First-principles data

Q: What does MACE-MPA-0 (machine-learned potential) give for the (11-20) surface of NaSn2As2 (space group R-3m) (4.1 Å film)?
A: The surface energy is 0.39 J/m2.

Q: What does PET-OMat-S (machine-learned potential) give for hcp iridium (10-10) (film 9.5 angstroms in thickness)?
A: The surface energy is 2.18 J/m2.

Q: What does MACE-MPA-0 (machine-learned potential) give for LaY3P4 (100) (space group I4/mmm) (film 11.6 angstroms in thickness)?
A: The surface energy is 0.74 J/m2.

Q: What does PET-OMat-S (machine-learned potential) give for ordered AlP0.4As0.6 (100) (space group I-4m2) (film 5.9 angstroms in thickness)?
A: The surface energy is 0.81 J/m2.

Q: What does PBE+D3(BJ) give for tetragonal rutile tin(IV) oxide (001) (film 8.1 angstroms in thickness) (remark: doubtful: it includes the strain energy of another functional's geometry)?
A: The surface energy is 2.15 J/m2.

Task: estimate the DFT-r2SCAN result for InGa2As3 (010) (space group Imm2) (film 6.2 angstroms in thickness).
Answer: surface energy 0.70 J/m2

Task: estimate the DFT-PBEsol result for PtCoO2 (11-20) (space group R-3m) (film 5.6 angstroms in thickness).
Answer: surface energy 1.90 J/m2

Q: What does DFT-PBEsol give for ordered Ga0.5Al0.5As (010) (space group Cm) (film 4.0 angstroms in thickness)?
A: The surface energy is 0.59 J/m2.

Q: What does DFT-r2SCAN give for HfZr2N3 (010) (space group Immm) (film 9.1 angstroms in thickness)?
A: The surface energy is 1.67 J/m2.

Q: What does DFT (LDA) give for HfCoNiSi2 (100) (space group I-4m2) (film 7.4 angstroms in thickness) (remark: doubtful: it includes the strain energy of another functional's geometry)?
A: The surface energy is 2.69 J/m2.

Task: estimate the revPBE result for the (001) surface of Ag (space group Fm-3m) (4.1 Å film).
Answer: surface energy 0.70 J/m2
In experiments on Ag (Fm-3m), the mean surface energy is 1.13 J/m² (solid-vapor).

Q: What does DFT-PBE give for ordered Ge0.5Si0.5O2 (010) (space group Cmmm) (film 9.2 angstroms in thickness)?
A: The surface energy is 1.04 J/m2.

Q: What does PET-OMat-S (machine-learned potential) give for Hf3NbC4 (11-20) (space group R-3m) (film 4.9 angstroms in thickness)?
A: The surface energy is 3.42 J/m2.

Task: estimate the DFT-r2SCAN result for the (001) surface of AgAl5 (space group P2/m) (13.9 Å film).
Answer: surface energy 0.91 J/m2

Q: What does DFT (LDA) give for the (010) face of ZrP2 (zirconium diphosphide) (space group Pnma) (film 3.5 angstroms in thickness) (remark: doubtful: it includes the strain energy of another functional's geometry)?
A: The surface energy is 1.46 J/m2.

Task: estimate the DFT-PBEsol result for RhPt (11-20) (space group R-3m) (film 5.5 angstroms in thickness).
Answer: surface energy 2.56 J/m2

Task: estimate the PET-MAD-S 1.6 (machine-learned potential) result for B19 MoIr (100) (space group Pmma) (film 11.1 angstroms in thickness).
Answer: surface energy 2.83 J/m2

Task: estimate the rSCAN result for the (11-20) face of TlBiS2 (thallium bismuth disulfide) (space group R-3m) (film 4.1 angstroms in thickness) (remark: doubtful: it includes the strain energy of another functional's geometry).
Answer: surface energy 0.20 J/m2

Task: estimate the DFT-PBE result for PbSi5C6 (10-10) (space group P31m) (film 9.6 angstroms in thickness).
Answer: surface energy 2.30 J/m2

Task: estimate the DFT (LDA) result for C4Si (10-11) (space group R-3m) (film 4.8 angstroms in thickness) (remark: doubtful: it includes the strain energy of another functional's geometry).
Answer: surface energy 2.43 J/m2

Task: estimate the PET-MAD-S 1.6+D3(BJ) (machine-learned potential) result for the (11-20) surface of CdHgTe2 (space group R3m) (4.7 Å film).
Answer: surface energy 0.30 J/m2

Q: What does MACE-MPA-0 (machine-learned potential) give for the (110) surface of Fe5PtNi4 (space group Pmmm) (6.3 Å film)?
A: The surface energy is 1.96 J/m2.

Q: What does DFT-PBE give for the (10-11) surface of MgAl4 (space group R-3m) (10.1 Å film)?
A: The surface energy is 0.82 J/m2.

Q: What does DFT-PBE give for ordered IrGe0.5Si0.5 (100) (space group P21) (film 14.5 angstroms in thickness)?
A: The surface energy is 0.97 J/m2.